crystal  symmetry  system  functional  result
(001) orthorhombic HfTi$_{2}$N$_{3}$ surface  Immm  d$_{slab}$ = 13.7 Å  DFT (PBEsol)  work function 3.32 eV
(11$\bar{2}$0) trigonal CaBe$_{2}$CS surface  P3m1  d$_{slab}$ = 3.4 Å  DFT (PBE)  ionization energy 2.85 eV